[r²SCAN] Al2IrNi4Ti (I4/mmm, #139), partner: Cu(001), face: (0 0 1): work of adhesion Wad on Cu(001) (r2SCAN) = 4.30 J m⁻², Wad/W_coh with Cu(001) (r2SCAN) = 1.23
[r²SCAN] Ti2AlSi2 (Pmmn), partner: Cu(001): work of adhesion Wad on Cu(001) (r2SCAN) = 3.32 J m⁻², Wad/W_coh with Cu(001) (r2SCAN) = 0.95
[r²SCAN] Ta2N3Cl (C2/m, #12), partner: Cu(001): work of adhesion Wad on Cu(001) (r2SCAN) = 0.10 J m⁻², Wad/W_coh with Cu(001) (r2SCAN) = 0.03, r2SCAN interface energy with Cu(001) = 1.80 J m⁻²
[r²SCAN] Zr4Sc5N10 (C2/m, #12): work of adhesion Wad on Cu(001) (r2SCAN) = 1.17 J m⁻², r2SCAN interface energy with Cu(001) = 1.89 J m⁻², Wad/W_coh with Cu(001) (r2SCAN) = 0.33